DFT results

At the PBEsol level, the band of the Si-O stretch of O bonded to Mo and Si (mixed with the symmetric Mo-O stretch of O bonded to Mo and Si; one mode per cell) at the reacting site after the step O-H* + O-MoCl4* → (O)2MoCl3* + HCl (earlier: MoCl5 binds at O-H and loses Cl as HCl) on amorphous SiO2 with a surface OH density of 4.1 nm⁻² (1.5 nm² supercell) (remark: such values missed their lab check in r2SCAN+rVV10; one small patch, and a learned potential made the glass; the product may have lower forms) shows an ω_harm of 1030 cm^-1.
At the r2SCAN+rVV10 level, the band of the bend of SiH bonded to three Si (2 modes per cell) at the reacting site after the step SiH3CH3(g) → SiH2CH3* + H* (at the two atoms of one dimer (bare Si and bare Si)) on adsorbate-free Si(001)-(2x1) (2.4 nm² supercell) (remark: the product may have lower forms) shows an intensity-weighted ⟨ν̃_harm⟩ of 619 cm^-1 and a harmonic frequency ω of the deuterated analog (D for H) of 465 cm^-1.
According to HSE06 at r2SCAN's lattice, an oxygen interstitial neighboring an oxygen interstitial (O_i–O_i) in corundum (aluminum oxide) (charge 0, C2 symmetry, local vibrational mode: the highest of 4 found about its light atoms) (remark: its lab check passed, but had no case like this; the structure may be metastable in r2SCAN) has a harmonic vibrational wavenumber of 1362 cm^-1.
According to HSE06 at r2SCAN's lattice, P on Si's site in HfSiO4 (I41/amd) (charge +1, D2d symmetry, local vibrational mode: the only one) (remark: its lab check passed, but had no case like this; may lie within the host's longitudinal optical band) has a harmonic vibrational wavenumber of 1148 cm^-1.
At the RPBE at r2SCAN's lattice level, C on Si's site next to Ge on Si's site in β-Si3N4 (P63/m) (charge +1, C1 symmetry, local vibrational mode: the highest of 2) shows a harmonic vibrational wavenumber of 1270 cm^-1.
At the PBEsol level, the band of the O-H stretch of hydrogen-bonded OH bonded to two Ga (the 4th highest in wavenumber of 4 such; 2 modes per cell) on hydroxylated β-Ga2O3(010), with 5.8 terminal OH and 5.8 bridging OH per nm² (1.4 nm² cell) (remark: such values missed their lab check in r2SCAN+rVV10) shows an intensity-weighted ⟨ν̃_harm⟩ of 2264 cm^-1.
According to ωB97X-D3(BJ), gaseous HfOBr2⁺ (doublet, cation of: dibromooxohafnium) has a harmonic frequency ω_1 (of 6 modes, lowest first) of 62 cm^-1, a harmonic frequency ω_2 (of 6 modes, lowest first) of 82 cm^-1, a harmonic frequency ω_3 (of 6 modes, lowest first) of 118 cm^-1, a harmonic frequency ω_4 (of 6 modes, lowest first) of 298 cm^-1, a harmonic frequency ω_5 (of 6 modes, lowest first) of 326 cm^-1 and a harmonic frequency ω_6 (of 6 modes, lowest first) of 684 cm^-1.
According to rev-vdW-DF2, the band of the symmetric C-H stretch of CH3 bonded to N (4 modes per cell) at the reacting site after the step Hf(NMe2)4 → Hf(NMe2)3* + NMe2* on pristine Ru(0001) slab (1.0 nm² supercell) (remark: such values missed their lab check in r2SCAN+rVV10; the product may have lower forms) has an intensity-weighted ⟨ν̃_harm⟩ of 2830 cm^-1.